First-principles data

| Formula | Space group | System | Method | Result |
|---|---|---|---|---|
| GeAs | C2/c | - | r2SCANh | mean atomic volume 26 Å³/atom |
| As32NiOs15 | C2/m | - | r²SCAN | mean atomic volume 17 Å³/atom |
| Ca4NiAu3 | Cm | (001) surface, no spin | r²SCAN | surface energy per unit area 0.6 J m⁻² |
| Ca2WTeO8 | I-4 | - | a fit to the RPA's screening (on r2SCAN's bands) | inverse range of the dielectric screening 1.42 Å⁻¹ |
| Al3SiW2 | C222_1 | (130) slab | r²SCAN | surface energy per unit area 2.1 J m⁻² |
| CoIr3Tc6 | P2_1/m | - | r²SCAN | mean atomic volume 14 Å³/atom |
| HgCd3Ta4O14 | Pmna | - | HSE06 | formation energy per atom -2.3 eV atom⁻¹ |
| Mg9In14GeS32 | Cmm2 | - | r²SCAN | magnetic moment 0.0 Bohr magnetons per atom |